DFT results

Q: What does PBEsol (partly with r2SCAN force constants) + T-matrix and Boltzmann transport give for a Ge-on-C substitution (Ge(C)) in zinc-blende SiC (defect density 1e20 cm-3, +2 charge state, 2 unpaired spins, electron-phonon scattering not included) (remark: the same calculation in r2SCAN missed its lab check on dopants that give free carriers; leaves out scattering by the defect's spin or reorientation; rough, as its electronic state depends on the k-points)?
A: The average mass-only phonon-defect scattering rate at 2 THz is 0.41 ns⁻¹, the average mass-only phonon-defect scattering rate at 3 THz is 2.8 ns⁻¹, the average mass-only phonon-defect scattering rate at 4 THz is 15 ns⁻¹, the average mass-only phonon-defect scattering rate at 6 THz is 220 ns⁻¹, the average mass-only phonon-defect scattering rate at 8 THz is 92 ns⁻¹ and the average mass-only phonon-defect scattering rate at 12 THz is 66 ns⁻¹.